Simulation summary

compound; symmetry; system; method; remark; result
Ba2Zn4Ga3Si; No. 115; neutral gallium vacancy (4-fold site), 30-atom cell, chemical potentials of the pure elements; BEEF-vdW; doubtful: it includes the strain energy of another functional's geometry; defect formation energy 0.36 eV
Y2CrMoCSi2; Cm; V substituting for Cr, 1 in 4; DFT-HSE06; -; density of states N(E) averaged over approximately EF ± 0.4 eV 0.259 states/eV per atom
NaCdPS4; No. 82; (100) face, d_slab = 12.8 Å; DFT-HSE06; -; calculated band gap 3.65 eV
Nb5W; No. 65; -; r²SCAN+D3(BJ)-ATM; -; density of states N(E) averaged over approximately EF ± 0.4 eV 1.157 states/eV per atom